DFT results

PBEsol + transition-state theory with r2SCAN vibrations gives the point defect Vac_Nb in niobium trialuminide (Al3Nb) in I4/mmm (TiAl3 prototype, Pearson symbol tI8) (remark: the same calculation in r2SCAN missed its lab check on diffusion in compounds; a lower path may exist) a log10 of the defect's own diffusion coefficient in cm²/s at 300 °C (in the basal plane) of -38.2.
r2SCAN+rVV10 predicts that a free-standing (110) film of 5 cation layers cut from polar orthorhombic (Pmn21) HfO2 (indexed on a 3.4 × 5.1 × 3.8 Å cell, with 4 H2O taken up on each face per 47 Å² cell) (remark: not checked against measurements) has a mean bond length in cation layer 1 (counted from the surface, mean of both faces) of 2.124 Å, a mean bond length in cation layer 2 (counted from the surface, mean of both faces) of 2.129 Å and a mean bond length in cation layer 3 (counted from the surface, mean of both faces) of 2.127 Å.
DFT-LDA predicts that perovskite SrTiO3 with 1 Y for Ti and 1 Nb for Ti in 8 formula units (lowest arrangement found, stress-free, space group P1, pseudocubic axes a ≤ b ≤ c) (remark: not checked against measurements; omits the quantum motion that keeps real SrTiO3 non-polar; includes local shifts around the defects) has a mean polar displacement of Ti along a of 0.109 Å, a mean polar displacement of Ti along b of 0.074 Å and a mean polar displacement of Ti along c of 0.082 Å.
HSE06-D3(BJ)//r2SCAN+rVV10 predicts that the reaction O-[C3H9Si]* + Hf(NEtMe)4 → O-Hf(NEtMe)3* + [C3H9Si]NEtMe (Hf(NEtMe)4 = tetrakis(ethylmethylamido)hafnium) at a full inhibitor layer of (dimethylamino)trimethylsilane (bound by SiMe3(NMe2) + H* → SiC3H9* + C2H7N; 2.8 per nm²) on amorphous SiO2 with 4.1 OH/nm² (1.45 nm² periodic slab model) (remark: not checked against measurements; one patch of a glass that a learned potential made; the slab has a lower form) has a reaction energy (from the separated reactants to the adsorbed products) of -0.23 eV and a reaction energy (from the separated reactants to the separated products) of -0.26 eV.
LAK predicts that an oxygen vacancy in a TiN(001)/m-HfO2(010)/TiN(001) electrode stack (interface 1, m-HfO2 side, 9.9 Å from the electrode's surface plane, site bonded to 3 Hf, 9.4×10¹³ /cm²) (remark: one site in one model; not checked against measurements) has a formation energy at the electrode's Fermi level (against O2 molecules) of 6.72 eV, a scavenging energy to move this site's O into the electrode (negative if favourable) (on an inner site of the electrode's N, which is pushed towards the interface or into it) of 6.98 eV, a scavenging energy to move this site's O into the electrode (negative if favourable) (in a vacancy of N that the electrode already has) of 2.28 eV and an energy to move this site's O to the nearer interface (negative if favourable) of 0.18 eV.
PBE0-D3(BJ) predicts that the gas-phase reaction TaCl4(acac) → TaCl3(acac) + Cl (acac: acetylacetonato) has a bond dissociation enthalpy at 298 K of 355.1 kJ/mol and a reaction entropy at 298 K and 1 bar of 139 J/(mol K).
r2SCAN ΔSCF on r2SCAN+rVV10 geometries predicts that a Cl atom (in ClOS; bonded to S) of reacted SOCl2 (split into ClOS (on Si) and Cl (on Ge)) on H/Si0.5Ge0.5(100)-(2×1) with two H per dimer, one on each atom (at a coverage of 0.82/nm²) (remark: its lab check passed, but had no case like this; one random arrangement of the alloy; other products may be lower; less sure, as electrons probably drifted into a level that the hole pulls down) has a core-level Cl 2p3/2 binding energy (from the vacuum level of the adsorbate-free surface, calibrated to one measured line) of 204.28 eV.
r2SCAN+rVV10 gives the polar Pca2₁ phase of HfO2 with 6.25 cat.% Al and compensating vacancies on 1.56% of O sites, the Al filling adjacent cation planes perpendicular to b in turn (relaxed lattice, Hf30Al2O63 simulation cell) a mean Born effective charge of Al of 3.28 e, a mean Born effective charge of Hf of 5.15 e and a mean Born effective charge of O of -2.56 e.
transition-state theory on HSE06-D3(BJ)//r2SCAN+rVV10 gives Mo(C6H6)2 adsorbed on a full inhibitor layer of acetic acid (bound by AcOH + OH* → C2H3O2* + H2O; 5.4 per nm²), less one molecule per cell, on amorphous Al2O3 with 7.2 OH/nm² (1.11 nm² periodic slab model) (remark: not checked against measurements; a structure isn't fully relaxed; one patch of a glass that a learned potential made; the reference layer relaxed to a lower form; the slab has a lower form; with estimated vibrations) a Arrhenius activation energy of molecular desorption (250 °C) of 0.68 eV, a log10 of the rate constant of molecular desorption in s⁻¹ (150 °C) of 8.3, a log10 of the rate constant of molecular desorption in s⁻¹ (250 °C) of 9.9 and a log10 of the rate constant of molecular desorption in s⁻¹ (350 °C) of 10.9.
LAK on r2SCAN geometries gives an In atom (bonded to 5 O; 3.74 Å from the defect) at interstitial H (charge -1; as H on metal; nearest metals Ga at 1.6 Å, Zn at 2.1 Å, Ga at 3.2 Å, Zn at 3.4 Å and In at 3.7 Å) in a-InGaZnO4 (low density, 4.75 g/cc) (remark: such values missed their lab check, which had only other elements; a learned potential made the glass; usually not the lowest form at this charge; the sign means little, as η is near 1) a quadrupole coupling C_Q of ¹¹⁵In of 316 MHz.
HSE06 ΔSCF on r2SCAN geometries gives the point defect Tc_Si in beta-silicon nitride (charge -1, atom: N with 2 Si at 1.66 to 1.67 Å and 1 Tc at 1.97 Å, 2.0 Å from the defect) (remark: such values missed their lab check) a core-level N 1s binding-energy shift (relative to the same site in the perfect crystal) of -1.70 eV and a core-level N 1s binding-energy shift (relative to the mean over N's sites in the perfect crystal) of -1.60 eV.
harmonic transition-state theory on optB88-vdW//rev-vdW-DF2 predicts that the surface reaction HfCl2_ads → HfCl_ads + Cl_ads on HfN(100), Hf/N termination (remark: the same calculation in rev-vdW-DF2 missed its lab check on barriers) has a log10 of the forward rate constant in s⁻¹ (200 °C) of -0.3, a log10 of the forward rate constant in s⁻¹ (300 °C) of 2.0 and a log10 of the forward rate constant in s⁻¹ (400 °C) of 3.6.
PBEsol on rescaled r2SCAN geometries predicts that Cl at a vacancy trap on the Al sublattice of Mo3Al in Pm-3n (vacancy creation plus Cl insertion beside 11 Mo, HCl dissociating to supply Cl and give off H2, removed Al at the pure element's chemical potential) (remark: not checked against measurements) has a solution energy (without zero-point energy) of 5.07 eV and a solution energy (with zero-point energy from r2SCAN) of 5.05 eV.
PBEsol ΔSCF on r2SCAN+rVV10 geometries predicts that a Cl atom (in Cl3Hf; bonded to Hf, and to Zr of the surface) of the adsorbed product of the step O-H* + HfCl4 → O-HfCl3* + HCl on hydroxylated m-ZrO2(-111) at a bridging OH coverage of 4.5 nm⁻² (at a coverage of 0.75/nm²) (remark: its lab check passed, but had no case like this; the product may have lower forms) has a core-level Cl 2p3/2 binding energy (from the vacuum level of the adsorbate-free surface, calibrated to one measured line) of 203.01 eV.
r2SCAN+rVV10 gives the etch step (*Si)2(*SiCl)Si• + XeF2(g) → (*Si)2(*SiCl)SiF + XeF(g) (the dangling bond taking F from XeF2) on Cl-terminated Si(100)-(2×1) (one Cl per dimer atom) (lateral cell size: 1.18 nm²) (remark: this method missed its lab check on barriers; no saddle was found; semilocal DFT tends to lower or remove radicals' barriers) an activation barrier (from the start of the path) of 0.00 eV and an overall barrier (largest rise from any state to a later one, desorption included) of 0.18 eV.
harmonic transition-state theory on RPBE//rev-vdW-DF2 gives the reaction TiCpCl2* + AlH3Cl* → TiHCpCl2* + AlH2Cl* on Al-terminated γ-TiAl(110) (remark: a bond is so stretched that an adsorbate may be little more than its pieces; may include the slab's own magnetism; the barrier may be far too high, as the path may not begin at the reactant's lowest pose; further bonds break past the saddle) a log10 of the backward rate constant in s⁻¹ (300 °C, per site at unit coverages) of 7.4.